DFT results

At the r²SCAN+rVV10 level, triclinic C16H11F3O (space group P-1) shows a ΔE_f of -0.25 eV atom⁻¹. At the r²SCAN+U level, monoclinic Sr2CrNbO6 (space group C2/m) shows a ΔE_f of -3.14 eV atom⁻¹. At the r2SCAN level, tetragonal Y2Zn7In (space group P-4m2) shows a ΔE_f of -0.37 eV atom⁻¹. According to r²SCAN+rVV10, triclinic C18H10Cl2 (space group P-1) has a ΔE_f of 0.00 eV atom⁻¹.